* Cs2K5O2Cl3 (space group I4/mmm): r²SCAN with spin–orbit coupling valence-band spin-splitting energy 0.00 meV, α (VB spin splitting) 0.00 eV Å, conduction band spin-splitting energy 0.00 meV, spin-splitting parameter α of the conduction band 0.00 eV Å
* Sr2ZnSbO6 (space group I4/m): DFT-r2SCAN magnetisation μ0M 0.092 T, spin polarization at the Fermi level -94 %